DFT results

GFN1-xTB (tight binding) predicts that AsIn2P (space group I-42d) has a volume of 27.2 Å³ per atom.
revPBE predicts that h-boron nitride (space group P6_3/mmc) (-2.4% [11-20] uniaxial strain, lateral dimensions fixed) has a mean electron mass of 0.52 electron masses.
r²SCAN gives CGe2Si (space group P-4m2) (+2% (100) biaxial strain) a volume of 16.9 Å³ per atom.
LDA predicts that As4BIn3 (space group Pm) has a volume of 23.5 Å³ per atom.
rVV10 predicts that WSeTe (space group Cm) (-0.8% biaxial strain in the (001) plane) has a longest distance from Te to its first shell of neighbours of 2.767 Å and a strain normal to the (001) plane of 0.319 %.
GGA-PBE predicts that Ba2Bi3PPd4 (space group P4mm) has a density of states within about 0.2 eV of the Fermi level of 0.567 states/eV per atom.
GGA-PBEsol gives GeSi (space group I-4m2) an energy of formation of 0.02 eV per atom.
r2SCAN+D3(BJ)-ATM predicts that HfO4Sn (space group Pmma) (-4.5% (100) biaxial strain) has a hole mass (harmonic mean over directions) of 3.478 m_e, an energy relative to the unstrained cell of 62.99 meV/atom and a mean in-plane stress, positive in tension of -11.62 GPa.
GGA-PBEsol predicts that LaORbSe (space group Pmm2) has an energy of formation of -1.97 eV per atom.
vdW-DF-C09 predicts that ScZnGe (space group P-62m) has an energy of formation of -0.59 eV per atom.
r2SCAN+rVV10 predicts that PbSe2Zn (space group P-6m2) (remark: doubtful: it includes the strain energy of another functional's geometry) has an energy of formation of -0.48 eV per atom.
HSE06@PBE gives a two-dimensional (2D) nanosheet of Bi2SeTe2 a calculated band gap of 1.29 eV.
SevenNet-l3i5 (machine-learned potential) predicts that Li2NbO7SrTa (space group Cmmm) has an energy of formation of -2.71 eV per atom.
r²SCAN predicts that hexagonal caesium magnesium chloride (+0.5% (0001) biaxial strain) has a hole mass (harmonic mean over directions) of 2.388 m_e.
r²SCAN gives AlC3Nb4 MAX phase an energy of formation of -0.70 eV per atom.
CHGNet 0.3.0 (machine-learned potential) predicts that NiPtSi2 (space group Pmn2_1) (under uniaxial strain of +1.5% in the [010] direction) has an energy relative to the unstrained cell of 0.796 meV/atom and a uniaxial stress, positive in tension of 1.081 GPa.
PBE+D3(BJ) predicts that MoS6Se2W3 (space group Imm2) (-2% (010) biaxial strain) has a hole mass (harmonic mean over directions) of 0.828 m_e, an energy relative to the unstrained cell of 13.38 meV/atom and a mean in-plane stress, positive in tension of -6.005 GPa.
GGA-PBE predicts that alpha-AgSbS2 (space group C2/c) (-0.75% uniaxial strain along [001]) has a mean electron mass of 0.59 electron masses.
GGA-PBE predicts that HfMo2N3 (space group P-6m2) has an energy of formation of -0.86 eV per atom.
SevenNet-l3i5 (machine-learned potential) gives BiFIn2 (space group P4/nmm) a volume of 27.6 Å³ per atom.
MACE-MPA-0 (machine-learned potential) predicts that hessite (disilver telluride) (-4.5% (010) biaxial strain, out-of-plane dimension fixed) has an energy relative to the unstrained cell of 42.24 meV/atom and a mean in-plane stress, positive in tension of -7.347 GPa.
SCAN gives AsBaFe2P (space group I4mm) (-1.5% (110) biaxial strain) a density of states within about 0.2 eV of the Fermi level of 0.526 states/eV per atom, an energy relative to the unstrained cell of 5.567 meV/atom and a mean in-plane stress, positive in tension of -3.134 GPa.
r²SCAN gives Ga4Al2PAs5 (space group Cm) (+3% biaxial strain in the (100) plane, other dimensions held) a hole mass (harmonic mean over directions) of 0.166 m_e.
LDA gives CrO3V (space group R3c) a density of states within about 0.2 eV of the Fermi level of 0.508 states/eV per atom, a spin polarisation near the Fermi level of -99.99 % and a largest spin moment on one atom of 2.250 μB.